DFT results

Q: What does r²SCAN give for a (0001) slab of KNa11Rh6F36 (#150) (remark: may be polar)?
A: The surface energy is 0.31 J/m2.

Task: estimate the r²SCAN result for a (13-3) slab of CuSi2P3 (#9).
Answer: surface energy 0.97 J/m2

Task: estimate the r²SCAN result for a (10-11) slab of MgAu2Ga (#194) (another cut).
Answer: surface energy 0.98 J/m2

Q: What does r²SCAN+rVV10 give for the (11-20) surface of Ba3La2Bi3 (P63/mcm)?
A: The surface energy is 0.69 J/m2.

Q: What does r²SCAN+rVV10 give for a (110) slab of Te4S5 (#5)?
A: The surface energy is 0.21 J/m2.

Q: What does r²SCAN give for the (212) surface of VIr4Be3 (Pmmn)?
A: The surface energy is 2.83 J/m2.

Q: What does PBEsol give for a (112) slab of ZrZn2Al (#123)?
A: The surface energy is 1.97 J/m2.

Q: What does r²SCAN give for a (10-12) slab of Lu5Si3C (#193)?
A: The surface energy is 1.30 J/m2.